Computed values

crystal	system	theory	remark	estimated outward translational energy of the desorbed O atom after a recoil of 9.661 eV [eV]
bare wurtzite ZnO(10-10)	recoil ejection of O from the surface, kick 50° from the outward normal at a random open azimuth to the O atom, which has 3 O-Zn bonds to the surface and is outermost, 1.34 nm² cell at 0 K	r²SCAN molecular dynamics	not checked against measurements; may be off, as the trajectory didn't conserve energy well	0.11